Simulation summary

Compound, Case, Theory, Remark, "Transition-state energy relative to that on the clean surface, both referenced to the gas phase [eV]"
the reaction Si2Cl6* → 2 SiCl3* on Si-terminated IrSi(011) (axes b < a < c) precovered with 7.6 Cl per nm², 1.57 nm² cell, r2SCAN+rVV10//rev-vdW-DF2, "the same calculation in rev-vdW-DF2 missed its lab check on clean surfaces' barriers; the layer rearranges into a higher form than its reference, and a lower one may exist; only an estimate, as no saddle converged; the clean surface's value is doubtful; it binds differently on the clean surface", 3.24
the reaction Ru(PhEt)(chd)* → Ru(cyclo[C(CH2CH2)CHCHCHCHCH])(chd)* + H* on Ru(10-15) precovered with 11.8 H per nm², "1.69 nm² cell, PhEt: ethylbenzene, chd: 1,3-cyclohexadiene", rev-vdW-DF2, this method missed its lab check on clean surfaces' barriers, 2.06
reaction Ni(iPr-amd)2* → Ni(iPr-amd)* + iPr-amd* on Al/Ni-terminated NiAl(110) precovered with 7.3 CH3 per nm², "1.64 nm² cell, iPr-amd: N,N'-diisopropylacetamidinate", RPBE//rev-vdW-DF2, "the barrier may be too high, as the path starts above the reactants' lowest state; the clean surface was searched harder than the layer; only an estimate, as no saddle converged; it binds differently on the clean surface", 3.39
H abstraction from CH3CH(CH3)OH* forming CH3CH(CH3)O* and H* on Mo(110) functionalized with 2.3 acac per nm², "1.75 nm² cell, acac: acetylacetonate", rev-vdW-DF2, this method missed its lab check on clean surfaces' barriers; the layer has a lower arrangement that the search missed; the clean surface's cell may differ in width, 0.33
reaction Co(iPr-dad)2* → Co(CH3CH(CH3)NCHCNCH(CH3)CH3)(iPr-dad)* + H* on Co/Si-terminated CoSi(100) precovered with 1.9 N(CH3)2 per nm², "1.56 nm² cell, iPr-dad: 1,4-diisopropyl-1,4-diazabutadiene", RPBE//rev-vdW-DF2, the top lies below the separated reactants or products, 0.93
the reaction CH3CH(CH3)OH* → CH3CH(CH3)O* + H* on Rh(111) precovered with 1.3 hfac per nm², "1.57 nm² cell, hfac: hexafluoroacetylacetonate", r2SCAN+rVV10//rev-vdW-DF2, "the same calculation in rev-vdW-DF2 missed its lab check on clean surfaces' barriers; the barrier may be too high, as the path starts above the reactants' lowest state; the slab's lower magnetic state isn't used; the clean surface's cell may differ in width", -0.15
reaction Si2Cl6* → 2 SiCl3* on Si-terminated PtSi(011) (axes b < a < c) precovered with 15.8 Si per nm², simulation cell of 1.58 nm² in the surface plane, RPBE//rev-vdW-DF2, the search may have missed a lower arrangement of the layer; DFT didn't follow the whole path; the clean surface's value is doubtful; it binds differently on the clean surface, 0.54
"step SiHCl3* → SiHCl2* + Cl* on Cp-precovered NiSi(111) (Ni/Si termination, 1.9 Cp nm⁻²)", simulation cell of 1.54 nm² in the surface plane, optB88-vdW//rev-vdW-DF2, "the same calculation in rev-vdW-DF2 missed its lab check on clean surfaces' barriers; the surface itself rearranges; the layer rearranges into a higher form than its reference, and a lower one may exist; a lower path, on which other bonds change too, may exist; the clean surface was searched harder than the layer; the saddle is mainly another motion than the bond's breaking; the clean surface's cell may differ in width", 0.17
the reaction Rh(Cp)* → Rh(cyclo[CCHCHCHCH])* + H* on Al/Rh-terminated RhAl(110) precovered with 3.0 Cl per nm², 1.01 nm² cell, optB88-vdW//rev-vdW-DF2, the same calculation in rev-vdW-DF2 missed its lab check on clean surfaces' barriers; it binds differently on the clean surface, 0.07
reaction Al(CH3)2Cl* → Al(CH3)Cl* + CH3* on Al-terminated θ-CuAl2(001) precovered with 2.2 Me-amd per nm², "1.83 nm² cell, Me-amd: N,N'-dimethylacetamidinate", r2SCAN+rVV10//rev-vdW-DF2, "the same calculation in rev-vdW-DF2 missed its lab check on clean surfaces' barriers; the layer has a lower arrangement that the search missed; the barrier may be too high, as the path starts above the reactants' lowest state; counts from the reactant's rearranged layer; the top may be too high, as its layer is in a higher form than the reactant's; the clean surface's cell may differ in width", 0.41
dissociation of adsorbed Ir(CH2CHCH2)(CO)3 into adsorbed Ir(CH2CHCH)(CO)3 and H on CH2CHCH2-precovered Ir(211) (2.2 CH2CHCH2 per nm²), simulation cell of 1.82 nm² in the surface plane, r2SCAN+rVV10//rev-vdW-DF2, the same calculation in rev-vdW-DF2 missed its lab check on clean surfaces' barriers; it binds differently on the clean surface, 0.33
elementary step WBr5(ads) + Si(ads) → WBr4(ads) + SiBr(ads) on Si-terminated tetragonal WSi2(112) at a precoverage of 14.5 Si nm⁻², simulation cell of 1.24 nm² in the surface plane, RPBE//rev-vdW-DF2, "the surface itself rearranges; the search may have missed a lower arrangement of the layer; only an estimate, as no saddle converged", 0.80
reaction Co(tmeda)Cl2* → CoCl2* + tmeda* on Si-terminated CoSi2(111) precovered with 6.1 I per nm², "1.49 nm² cell, tmeda: tetramethylethylenediamine", optB88-vdW//rev-vdW-DF2, "the same calculation in rev-vdW-DF2 missed its lab check on clean surfaces' barriers; the layer rearranges into a higher form than its reference, and a lower one may exist; the search may have missed a lower arrangement of the layer; getting through the layer probably has a higher barrier; it binds differently on the clean surface", 1.75
"TiSi2(111) surface reaction SiHCl3* → SiCl3* + H* (C54 structure, Si-terminated slab, 5.9 at./nm² of preadsorbed I)", simulation cell of 1.36 nm² in the surface plane, r2SCAN+rVV10//rev-vdW-DF2, "the same calculation in rev-vdW-DF2 missed its lab check on clean surfaces' barriers; the layer has a lower arrangement that the search missed; the barrier may be too high, as the path starts above the reactants' lowest state; the surface itself rearranges; the layer rearranges into a higher form than its reference, and a lower one may exist; the clean surface's value is doubtful", 1.57
"SiH2I2(ads) → SiH2I(ads) + I(ads) on Mo3Si(110) (Si termination, Cl precoverage 8.9 nm⁻²)", simulation cell of 1.35 nm² in the surface plane, RPBE//rev-vdW-DF2, "the layer rearranges into a higher form than its reference, and a lower one may exist; it binds differently on the clean surface", 5.29
the reaction Al(C2H5)3* → Al(C2H5)2* + C2H5* on Al/Sc-terminated Al3Sc(111) precovered with 5.2 C2H5 per nm², 1.16 nm² cell, optB88-vdW//rev-vdW-DF2, "the same calculation in rev-vdW-DF2 missed its lab check on clean surfaces' barriers; the layer rearranges into a higher form than its reference, and a lower one may exist; it binds differently on the clean surface", 2.43
reaction Ni(CH2CHCH2)(Cp)* → Ni(CH2CCH2)(Cp)* + H* on Si-terminated NiSi2(111) precovered with 7.8 Cl per nm², simulation cell of 1.15 nm² in the surface plane, r2SCAN+rVV10//rev-vdW-DF2, "the same calculation in rev-vdW-DF2 missed its lab check on clean surfaces' barriers; the surface itself rearranges; the layer rearranges into a higher form than its reference, and a lower one may exist; it binds differently on the clean surface; the clean surface's value is doubtful", 3.18
reaction H2O* + O* → 2 OH* on Si-terminated TaSi2(10-12) precovered with 11.8 O per nm², simulation cell of 1.53 nm² in the surface plane, RPBE//rev-vdW-DF2, "the layer has a lower arrangement that the search missed; the surface itself rearranges; the layer rearranges into a lower form than its reference; the barrier may be too low, as DFT didn't follow the whole path", -0.45
"SiH3CH3* scission to SiH2CH3* + H* on Si-terminated RhSi (011) (MnP structure type, axis convention b < a < c) precovered by 10.1 F nm⁻²", simulation cell of 1.58 nm² in the surface plane, r2SCAN+rVV10//rev-vdW-DF2, "the same calculation in rev-vdW-DF2 missed its lab check on clean surfaces' barriers; the layer has a lower arrangement that the search missed; the surface itself rearranges; counts from the reactant's rearranged layer; may include a further rebuilding of the surface; the barrier may be too low, as DFT didn't follow the whole path; it binds differently on the clean surface", -0.25
dissociation of adsorbed RuCl2 into RuCl* and Cl* on the Ru/Si-terminated (110) surface of CsCl-type RuSi at an extra Si precoverage of 14.4 nm⁻², simulation cell of 0.97 nm² in the surface plane, RPBE//rev-vdW-DF2, "the saddle has no imaginary mode on a rigid slab; a lower path, on which other bonds change too, may exist", -1.54
the reaction IrCl(CO)3* + Al* → Ir(CO)3* + AlCl* on Al/Ir-terminated IrAl(110) precovered with 3.9 Al per nm², 1.02 nm² cell, r2SCAN+rVV10//rev-vdW-DF2, "the same calculation in rev-vdW-DF2 missed its lab check on clean surfaces' barriers; only an estimate, as no saddle converged; the clean surface's cell may differ in width; the clean surface's value is doubtful; the top lies below the separated reactants or products", 0.52
reaction TiI4* → TiI3* + I* on Al-terminated γ-TiAl(110) precovered with 8.8 H per nm², simulation cell of 1.37 nm² in the surface plane, r2SCAN+rVV10//rev-vdW-DF2, the same calculation in rev-vdW-DF2 missed its lab check on clean surfaces' barriers; the energy of spin polarization is rev-vdW-DF2's; the slab's lower magnetic state isn't used; it binds differently on the clean surface; DFT didn't follow the whole path; the clean surface's value is doubtful, -1.61